Computed values

According to RPBE, V_Cu at the fcc Cu(210) surface (in a larger cell of 180 sites, ideal cut) (remark: the same calculation in r2SCAN missed its lab check on pure metals' adatoms; this ideal face wouldn't be stable in equilibrium) has a barrier height for migration along the [001] direction of 0.53 eV and a migration barrier perpendicular to [001] of 0.59 eV.